Computed values

| crystal | system | theory | remark | ¹⁷O quadrupole coupling constant (C_Q) [MHz] |
|---|---|---|---|---|
| a-InGaZnO4 | O atom (bonded to 1 In, 1 Ga and 2 Zn; 3.36 Å from the defect) at interstitial H (charge +1; as a hydroxyl; nearest metals Ga at 2.4 Å, Ga at 2.5 Å, Zn at 2.7 Å, Ga at 3.0 Å and Ga at 3.1 Å) | LAK on r2SCAN geometries | such values missed their lab check; a learned potential made the glass | -1.41 |